DFT results

With transition-state theory on r²SCAN+rVV10, we obtain for the reaction [C4H12NSi]* + Ru(C6H6)(chd) → [C4H12NSi]Ru(C6H6)* + chd (Ru(C6H6)(chd) = (benzene)(1,3-cyclohexadiene)ruthenium) at a full inhibitor layer of bis(dimethylamino)dimethylsilane (bound by SiMe2(NMe2)2 + H* → SiC4H12N* + C2H7N; 0.7 per nm²) on SiOCH model surface of methylated a-SiO2 (2.8 Si-CH3/nm², 1.4 OH/nm²) (1.45 nm² slab cell, gas phase at 10 Pa) (remark: not checked against measurements; from a constrained structure, not a true saddle; one patch of a glass that a learned potential made; the products lie above the transition state; the slab may have a lower form; with estimated vibrations) a log10 of the site-normalized net reaction rate in s⁻¹ at 150 °C, with competing channels neglected of -24.4, a log10 of the site-normalized net reaction rate in s⁻¹ at 250 °C, with competing channels neglected of -19.9 and a log10 of the site-normalized net reaction rate in s⁻¹ at 350 °C, with competing channels neglected of -17.0.